1. Sc3PtAu2 (space group P4/mmm): MACE-MPA-0 (machine-learned potential) enthalpy of formation -0.94 eV/atom